GGA-PBEsol gives palladium replacing copper in stannite-type Cu2MnSnS4 (x_Pd = 12.5%) an electronic DOS in a window of about ±0.4 eV centered on the Fermi energy of 0.254 states/eV per atom, a spin polarisation near the Fermi level of 29.61 %, a net magnetic moment of the simulation cell (spin only) of 18.07 μB and a largest local spin magnetic moment μ_spin of 3.891 μB.

PBE+D3(BJ) gives tantalum replacing tin in SnReS3Se (space group P3m1) (1 out of 4) an electronic DOS in a window of about ±0.4 eV centered on the Fermi energy of 0.466 states/eV per atom.

rev-vdW-DF2 predicts that In substituting for Ge (site 3 of 6) in Ge6SiC (space group P3m1) (1 in 24) has an electronic DOS in a window of about ±0.4 eV centered on the Fermi energy of 0.133 states/eV per atom.

revPBE predicts that Ta4CoNi (space group I422) has an electronic DOS in a window of about ±0.4 eV centered on the Fermi energy of 0.914 states/eV per atom.

r²SCAN predicts that mercury replacing aluminum in AlB2 (space group P6/mmm) (1 out of 8) has an electronic DOS in a window of about ±0.4 eV centered on the Fermi energy of 0.144 states/eV per atom.

Experiment gives YTiO3 (Pnma) an ordered moment of 0.77 μB (powder, for Ti, low temperature, neutron diffraction). GGA-PBEsol predicts that perovskite YTiO3 (space group Pnma) has an electronic DOS in a window of about ±0.4 eV centered on the Fermi energy of 0.403 states/eV per atom, a spin polarisation near the Fermi level of 73.26 % and a largest local spin magnetic moment μ_spin of 0.796 μB.

r²SCAN predicts that a neutral Cu interstitial in TaMoSe3Te (space group P3m1) (24-atom cell) has an electronic DOS in a window of about ±0.4 eV centered on the Fermi energy of 0.395 states/eV per atom.

GGA-PBE predicts that Ni6AlSi (space group P4/mmm) (remark: doubtful) has an electronic DOS in a window of about ±0.4 eV centered on the Fermi energy of 0.727 states/eV per atom and a spin polarisation near the Fermi level of -20.49 %.

GGA-PBEsol gives niobium replacing titanium in C54 TiSi2 (1 out of 12) an electronic DOS in a window of about ±0.4 eV centered on the Fermi energy of 0.342 states/eV per atom.

GGA-PBEsol gives zinc replacing aluminum in GaAlCO (space group P3m1) (1 out of 9) an electronic DOS in a window of about ±0.4 eV centered on the Fermi energy of 0.095 states/eV per atom.

r²SCAN predicts that GeSi7 (space group R3) has an electronic DOS in a window of about ±0.4 eV centered on the Fermi energy of 0.077 states/eV per atom.

AM05 gives Ba2BiSbS6 (space group C2/m) an electronic DOS in a window of about ±0.4 eV centered on the Fermi energy of 0.269 states/eV per atom.

optB88-vdW gives a neutral Si vacancy (site 6 of 7) in GeSi7C4 (space group P3m1) (36-atom cell) an electronic DOS in a window of about ±0.4 eV centered on the Fermi energy of 0.145 states/eV per atom.

GGA-PBE predicts that SnC (space group P3m1) has an electronic DOS in a window of about ±0.4 eV centered on the Fermi energy of 0.109 states/eV per atom.

LDA predicts that Se substituting for P (next to 3 Al and 1 In) in In2AlN2P (space group P3m1) (1 in 6) has an electronic DOS in a window of about ±0.4 eV centered on the Fermi energy of 0.091 states/eV per atom.

r²SCAN gives AuNiO2 (space group P-4m2) an electronic DOS in a window of about ±0.4 eV centered on the Fermi energy of 0.551 states/eV per atom.